Task: estimate the r²SCAN+rVV10 result for the tetragonal SrTiO3(001) surface with TiO2 termination, bare to begin with, plus 5.0 adsorbed HBr per nm² (cell area 1.21 nm²) (remark: a rebuilt layer, which a real surface needn't reach).
Answer: E_VBM − E_vac for the upper half of the slab -7.58 eV and CBM of the slab's upper half vs. vacuum -5.28 eV

Task: estimate the HSE06//r²SCAN+rVV10 result for I/Ge(100), coverage 3.1 I nm⁻², adsorbed on the clean p(2×2) buckled-dimer reconstruction (cell area 1.28 nm²) (remark: r2SCAN+rVV10 missed its lab check on level shifts).
Answer: E_VBM − E_vac for the upper half of the slab -5.71 eV and CBM of the slab's upper half vs. vacuum -4.62 eV